Calculated properties

At the r2SCAN-D4//ωB97X-D3(BJ) level, the gas-phase pre-insertion complex of InCl₃ and SiF₂ leading to In(SiClF₂)Cl₂ (spin singlet) (remark: not checked against measurements) shows a relative enthalpy at 298 K (vs. separated reactants) of -56.6 kJ/mol.
At the PW6B95-D3(BJ)//ωB97X-D3(BJ) level, the reactant complex of the gas-phase reaction HfI4 + Si(OH)2(OSiH3)2 → Hf(OSi(OH)(OSiH3)2)I3 + HI (singlet; second reactant: a molecular model of a geminal silanol; surface modeled: silica) (remark: not checked against measurements) shows a relative enthalpy at 298 K (vs. separated reactants) of -97.9 kJ/mol.
According to PW6B95-D3(BJ)//ωB97X-D3(BJ), the product complex of the gas-phase ligand exchange MoO2Br2 + AlI3 → MoO2BrI + AlBrI2 (singlet) (remark: not checked against measurements) has a relative enthalpy at 298 K (vs. separated reactants) of -102.6 kJ/mol.
According to r2SCAN-D4//ωB97X-D3(BJ), the product complex for the gas-phase ligand-exchange reaction MoCl₅ + Al(CH₃)₃ → Mo(CH₃)Cl₄ + Al(CH₃)₂Cl (multiplicity: doublet) (remark: not checked against measurements) has a relative enthalpy at 298 K (vs. separated reactants) of -151.7 kJ/mol.
According to PBE0-D3(BJ)//ωB97X-D3(BJ), the product complex of the gas-phase reaction CoCp2 + Si(NH2)4 → Co(NHSi(NH2)3)Cp + CpH (doublet; second reactant: a molecular model of an amino group; surface modeled: silicon nitride) (remark: not checked against measurements) has a relative enthalpy at 298 K (vs. separated reactants) of 53.1 kJ/mol.
At the ωB97M-V//ωB97X-D3(BJ) level, an intermediate of the gas-phase ligand exchange RhCp(CO)2 + AlCl3 → RhCl(CO)2 + AlCpCl2 (singlet state, old and new bonds both present) (remark: not checked against measurements) shows a relative enthalpy at 298 K (vs. separated reactants) of -30.1 kJ/mol.
According to ωB97M-V//ωB97X-D3(BJ), an intermediate along the protonolysis pathway RhCl(PF₃)₂(g) + N₂H₄(g) → Rh(NH₂NH)(PF₃)₂(g) + HCl(g) (multiplicity = 1, with the newly formed Rh-N bond, the pre-existing H-N bond and no other reacting bond) (remark: not checked against measurements) has a relative enthalpy at 298 K (vs. separated reactants) of -53.0 kJ/mol.
At the ωB97M-V//ωB97X-D3(BJ) level, a ligand-exchange intermediate for Rh(CH₂CHCH₂)₃(g) + AlH(CH₃)₂(g) → RhH(CH₂CHCH₂)₂(g) + Al(CH₂CHCH₂)(CH₃)₂(g) (singlet state, old and new bonds both present) (remark: not checked against measurements) shows a relative enthalpy at 298 K (vs. separated reactants) of -93.7 kJ/mol.
According to PBE0-D3(BJ)//ωB97X-D3(BJ), the product complex for CH₃CH₂SH + Si(O)(OSiH₃)₃ → CH₂CH₂SH + Si(OH)(OSiH₃)₃ in the gas phase (doublet; second reactant: a molecular model of a non-bridging oxygen, which is an Si-O radical; surface modeled: silica) (remark: not checked against measurements) has a relative enthalpy at 298 K (vs. separated reactants) of -118.7 kJ/mol.
According to r2SCAN-D4//ωB97X-D3(BJ), the reactant complex of the gas-phase silylation ScCl3 + SiH2Cl2 → Sc(SiHCl2)Cl2 + HCl (singlet) (remark: not checked against measurements) has a relative enthalpy at 298 K (vs. separated reactants) of -65.0 kJ/mol.
At the PW6B95-D3(BJ)//ωB97X-D3(BJ) level, the pre-reactive complex of MoOF₄ and CH₃OH in their gas-phase addition to form Mo(CH₃O)(OH)F₄ (spin singlet) (remark: not checked against measurements) shows a relative enthalpy at 298 K (vs. separated reactants) of -29.7 kJ/mol.
According to ωB97M-V//ωB97X-D3(BJ), an intermediate of the gas-phase oxidative addition Rh(C2H4)Cp + SiH2Cl2 → Rh(SiH2Cl)(C2H4)CpCl (S = 0, old bonds retained and new bonds formed, not on the reaction path) (remark: not checked against measurements) has a relative enthalpy at 298 K (vs. separated reactants) of -64.4 kJ/mol.
According to PW6B95-D3(BJ)//ωB97X-D3(BJ), the product complex of the gas-phase silylation Pt(MeCp)(CH3)3 + SiH4 → Pt(SiH3)(CH3)3 + MeCpH (singlet; MeCpH: 1-methylcyclopentadiene) (remark: not checked against measurements) has a relative enthalpy at 298 K (vs. separated reactants) of -14.2 kJ/mol.
At the r2SCAN-D4//ωB97X-D3(BJ) level, an intermediate of the gas-phase ligand exchange Ir(acac)(cod) + AlH3 → IrH(cod) + AlH2(acac) (singlet, with both the old and the new bonds; acac: acetylacetonate, cod: 1,5-cyclooctadiene) (remark: not checked against measurements) shows a relative enthalpy at 298 K (vs. separated reactants) of -174.7 kJ/mol.
According to PW6B95-D3(BJ)//ωB97X-D3(BJ), the product complex for the gas-phase ligand-exchange reaction GaF₃ + Al(C₂H₅)₃ → Ga(C₂H₅)F₂ + Al(C₂H₅)₂F (spin singlet) (remark: not checked against measurements) has a relative enthalpy at 298 K (vs. separated reactants) of -326.5 kJ/mol.
At the PBE0-D3(BJ)//ωB97X-D3(BJ) level, the reactant complex for gas-phase oxidative addition of HCl to RhCl₃ to give RhHCl₄ (spin singlet) (remark: not checked against measurements; a ground state's spin is unsure) shows a relative enthalpy at 298 K (vs. separated reactants) of -47.3 kJ/mol.
At the r2SCAN-D4//ωB97X-D3(BJ) level, the gas-phase encounter complex of Al(CH₃)₃ and Si(OH)(OSiH₃)₃ leading to Al(CH₃)₂(OH) and Si(CH₃)(OSiH₃)₃ (singlet; second reactant: a molecular model of a lone silanol; surface modeled: silica) (remark: not checked against measurements) shows a relative enthalpy at 298 K (vs. separated reactants) of -75.2 kJ/mol.
At the PBE0-D3(BJ)//ωB97X-D3(BJ) level, the product complex for the gas-phase ligand-exchange reaction CoCl₂ + Al(CH₃)₃ → Co(CH₃)Cl + Al(CH₃)₂Cl (total spin 3/2) (remark: not checked against measurements) shows a relative enthalpy at 298 K (vs. separated reactants) of -155.6 kJ/mol.
According to r2SCAN-D4//ωB97X-D3(BJ), the gas-phase pre-insertion complex of GeH₄ and GeH₂ leading to GeH₃GeH₃ (spin singlet) (remark: not checked against measurements) has a relative enthalpy at 298 K (vs. separated reactants) of -51.4 kJ/mol.
According to r2SCAN-D4//ωB97X-D3(BJ), the product complex for the gas-phase ligand-exchange reaction InF₃ + SiH₂Cl₂ → InClF₂ + SiH₂ClF (spin singlet) (remark: not checked against measurements) has a relative enthalpy at 298 K (vs. separated reactants) of -168.6 kJ/mol.
At the PW6B95-D3(BJ)//ωB97X-D3(BJ) level, the reactant complex of the gas-phase oxidative addition Rh(MeCp) + HCl → RhH(MeCp)Cl (triplet state) (remark: not checked against measurements) shows a relative enthalpy at 298 K (vs. separated reactants) of -46.5 kJ/mol.
At the ωB97M-V//ωB97X-D3(BJ) level, a ligand-exchange intermediate for IrF₆(g) + Al(C₂H₅)₃(g) → Ir(C₂H₅)F₅(g) + Al(C₂H₅)₂F(g) (quartet, whose only reacting bonds are the old Ir-F and the new Al-F) (remark: not checked against measurements; strong spin-orbit coupling is left out) shows a relative enthalpy at 298 K (vs. separated reactants) of -360.1 kJ/mol.
According to r2SCAN-D4//ωB97X-D3(BJ), the IrH(CO)₄···H pre-reaction complex for gas-phase abstraction leading to Ir(CO)₄ + H₂ (multiplicity: doublet) (remark: not checked against measurements; strong spin-orbit coupling is left out) has a relative enthalpy at 298 K (vs. separated reactants) of 0.1 kJ/mol.
At the ωB97M-V//ωB97X-D3(BJ) level, the gas-phase pre-insertion complex of Al(CH₃)₂Cl and SiCl₂ leading to Al(SiCl₃)(CH₃)₂ (spin singlet) (remark: not checked against measurements) shows a relative enthalpy at 298 K (vs. separated reactants) of -81.7 kJ/mol.
At the PW6B95-D3(BJ)//ωB97X-D3(BJ) level, the reactant complex of the gas-phase abstraction Ru(acac)2(CO)2 + H → Ru(CH3C(O)CHC(CH2)O)(acac)(CO)2 + H2 (doublet; acac: acetylacetonate) (remark: not checked against measurements) shows a relative enthalpy at 298 K (vs. separated reactants) of -1.2 kJ/mol.
At the PW6B95-D3(BJ)//ωB97X-D3(BJ) level, the reactant complex of the gas-phase reaction MoH2Cp2 + Si(OH)4 → MoH2(OSi(OH)3)Cp + CpH (singlet; second reactant: a molecular model of a silanol, in a model with no Si-H; surface modeled: silica) (remark: not checked against measurements) shows a relative enthalpy at 298 K (vs. separated reactants) of -37.2 kJ/mol.
At the PW6B95-D3(BJ)//ωB97X-D3(BJ) level, the reactant complex of the gas-phase oxidative addition Rh(acac)(CO) + SiH2Cl2 → Rh(SiH2Cl)(acac)Cl(CO) (singlet; acac: acetylacetonate) (remark: not checked against measurements) shows a relative enthalpy at 298 K (vs. separated reactants) of -83.9 kJ/mol.
According to PW6B95-D3(BJ)//ωB97X-D3(BJ), the reactant complex (RC) for the ligand-exchange reaction AlH(CH₃)₂ + Zn(C₂H₅)₂ → Al(C₂H₅)(CH₃)₂ + ZnH(C₂H₅) in the gas phase (spin singlet) (remark: not checked against measurements) has a relative enthalpy at 298 K (vs. separated reactants) of -45.8 kJ/mol.
According to r2SCAN-D4//ωB97X-D3(BJ), the exit-channel complex of the gas-phase TaBr₅ + CH₃ → TaBr₄ + CH₃Br abstraction (multiplicity: doublet) (remark: not checked against measurements; strong spin-orbit coupling is left out) has a relative enthalpy at 298 K (vs. separated reactants) of -23.2 kJ/mol.
According to r2SCAN-D4//ωB97X-D3(BJ), the reactant complex for gas-phase oxidative addition of HCl to RhCl(CO) to give RhHCl₂(CO) (triplet state) (remark: not checked against measurements) has a relative enthalpy at 298 K (vs. separated reactants) of -50.0 kJ/mol.
At the r2SCAN-D4//ωB97X-D3(BJ) level, the reactant complex (RC) for the ligand-exchange reaction ZnCl₂ + Al(C₂H₅)₃ → Zn(C₂H₅)Cl + Al(C₂H₅)₂Cl in the gas phase (spin singlet) (remark: not checked against measurements) shows a relative enthalpy at 298 K (vs. separated reactants) of -71.5 kJ/mol.
At the r2SCAN-D4//ωB97X-D3(BJ) level, the product complex for the gas-phase ligand-exchange reaction RhCl(PF₃)₂ + Al(CH₃)₃ → Rh(CH₃)(PF₃)₂ + Al(CH₃)₂Cl (spin singlet) (remark: not checked against measurements) shows a relative enthalpy at 298 K (vs. separated reactants) of -187.8 kJ/mol.